Crystal  Symmetry  System  observed  Method  Remark  Result
Au₂CuSn₃  C2/m  under uniaxial strain of +2% in the [010] direction  -  PBE  -  density of states within about 0.4 eV of the Fermi level 0.354 states/eV per atom; uniaxial stress, positive in tension 0.664 GPa
In6TeSSe4  -  sheet, +1.6% uniaxial strain in its plane, at right angles to a shortest lattice vector  -  PBE+rVV10L  doubtful  electron affinity 4.43 eV
Ba₄PbZr₅O₁₅  P4/mmm  -  -  mBJ  -  calculated band gap 4.16 eV
Dy₂Co₇BC₂  P6/mmm  -  -  PBE  -  volume 11.3 Å³ per atom
NiPtAg₆Cu₈  Pm  -  -  PBEsol  -  calculated band gap 0.00 eV
BaSrHf₂O₆  P4/mmm  -  -  HSE06@PBE  -  calculated smallest direct gap 5.713 eV
MgTi2O4  Fd-3m  +2% biaxial strain in the (001) plane  -  PBEsol  -  density of states within about 0.4 eV of the Fermi level 0.583 states/eV per atom; spin polarisation near the Fermi level 6.55 %; largest spin moment on one atom 0.118 μB
wurtzite ZnSe  P63mc  -  band gap 2.83 eV (wurtzite, 300 K)  GW (G0W0 from PBE)  -  calculated smallest direct gap 2.338 eV
PbSb2O6-type calcium metaantimonate  -  -  -  PBEsol  -  formation energy -2.01 eV per atom
CaWO₄ (calcium tungstate)  I4₁/a  -  -  PBEsol  -  lowest optical phonon at the zone centre (negative if imaginary) 76.53 cm⁻¹
AgSe  Fm-3m  -  -  LDA  -  lattice constant a 5.353 Å; density 8.093 g/cm³; mean distance to the nearest neighbour 2.676 Å; shortest distance from Ag to another atom 2.676 Å
HfSn₂S₅Se  -  2D sheet, ε_biax = +0.75% in plane  -  HSE06@PBE  doubtful  electron affinity 5.38 eV
MoSTe  -  sheet  -  PBEsol  doubtful  electron affinity 3.40 eV
GeSi2O6  C2  +1% uniaxial strain along [001]  -  PET-OMAD-S (machine-learned potential)  without LO-TO splitting  highest zone-center phonon 1089 cm⁻¹
MoS₂ (molybdenum disulfide)  -  2D sheet, uniaxial Δa/a0 = +1%, with a the shortest lattice vector  -  REBO (force field)  without LO-TO splitting  highest zone-center phonon 502 cm⁻¹
SnFe₃Mn₄O₁₂  Im-3  -  -  PBE+U  -  magnetic moment 0.00 μB per atom